DFT results

compound	symmetry	method	result	measured
La<sub>2</sub>Pt<sub>3</sub>	#43	r²SCAN	interband ε<sub>2</sub> at 3 eV 15; interband ε<sub>2</sub> at 5 eV 10	-
Ba3Ag2S4	C2/m	r²SCAN + SOC	energy separation of the spin-split valence bands 0.00 meV; spin-splitting coefficient α<sub>VB</sub> 0.00 eV Å; conduction-band spin splitting Δ<sub>c</sub> 0.00 meV; conduction-band spin-splitting constant α 0.00 eV Å	-
Sn<sub>3</sub>As<sub>4</sub>	#215	r²SCAN+rVV10	As 4p-band center vs. VBM (occupied states) -2.53 eV	-
Na<sub>2</sub>In<sub>2</sub>(HPO<sub>4</sub>)<sub>4</sub>·H<sub>2</sub>O	#2	r²SCAN	E_above_hull 0.0 meV/atom; cohesive energy E<sub>c</sub> 4.65 eV atom⁻¹; ρ<sub>calc</sub> 3.20 g/cm^3	Na2In2(PO3(OH))4(H2O) (phase not stated): density 3.217 g/cm³ (triclinic, calculated from X-ray cell)
TaNbNi<sub>4</sub>Ir<sub>2</sub>	#38	r²SCAN	tantalum electric field gradient (V<sub>zz</sub>) -11.0 ×10²¹ V/m²; asymmetry parameter η of the Ta EFG tensor 0.47; magnitude of C<sub>Q</sub>(Ta) 843 MHz; Ta NQR frequency ν<sub>NQR</sub> (highest line) 177 MHz; niobium electric field gradient (V<sub>zz</sub>) -8.84 ×10²¹ V/m²; asymmetry parameter η of the Nb EFG tensor 0.81	-
NiAs-type ZrTe	-	r²SCAN	interband ε<sub>2</sub> at 3 eV 9.8; interband ε<sub>2</sub> at 5 eV 11	-
CaCo2In9	P6/mmm	r²SCAN	atomic volume 22.8 Å^3/atom	-
Cu<sub>6</sub>GaSn	#187	r²SCAN	gallium electric field gradient (V<sub>zz</sub>) -1.03 ×10²¹ V/m²; asymmetry parameter η of the Ga EFG tensor 0.00; magnitude of C<sub>Q</sub>(Ga) 4.26 MHz; Ga NQR frequency ν<sub>NQR</sub> (highest line) 2.13 MHz	-
La6Cu5Au	Immm	r²SCAN	N(E<sub>F</sub>) with SOC 0.75 per eV per atom	-
K2CoPd2O6	C2/m	r²SCAN+U	atomic volume 13.6 Å^3/atom	-
PSe	#14	r²SCAN+rVV10	mean Bader charge on phosphorus atoms 0.25 e; mean Bader charge on selenium atoms -0.25 e	-
Ca2RhIr4B4	Fmmm	r²SCAN	bulk modulus K 188 GPa	-
BaFeCr<sub>2</sub>O<sub>8</sub>	#12	r²SCAN+U	bulk modulus K 46 GPa	-
MnPd<sub>2</sub>Te<sub>3</sub>	#12	r²SCAN	mean Bader charge on manganese atoms 0.92 e; mean Bader charge on palladium atoms -0.23 e; mean Bader charge on tellurium atoms -0.15 e	-
BSeF	#160	r²SCAN+rVV10	electron DOS mass m<sub>de</sub> 3.0 m_e; conduction-band effective DOS at 300 K 1.3e+20 cm^-3; energy distance from the lowest conduction band to the next 1.41 eV; m<sub>h</sub> 0.54 m_e; density of states effective mass of holes 2.2 m_e; effective DOS N<sub>v</sub> (T = 300 K) 8.1e+19 cm^-3	-
Pt<sub>4</sub>ZnAl<sub>3</sub>	#139	r²SCAN	interband ε<sub>2</sub> at 3 eV 12; interband ε<sub>2</sub> at 5 eV 6.0	-